Computed values

At the r2SCAN ΔSCF level, the complex formed by substitutional silicon and substitutional bismuth in diamond-cubic Ge (at the measured lattice, charge +1, atom: Bi with 1 Si at 2.64 Å and 3 Ge at 2.69 Å, part of the defect) (remark: such values missed their lab check, which had only other elements; one k-point can split like atoms by about 0.3 eV; the frozen core may make Bi's shifts too large) shows a core-level Bi 4f binding-energy shift (relative to Bi on Ge's site at charge +1) of 0.03 eV, an initial-state part of the Bi 4f shift (relative to Bi on Ge's site at charge +1) of 0.02 eV and a final-state (screening) part of the Bi 4f shift (relative to Bi on Ge's site at charge +1) of 0.01 eV.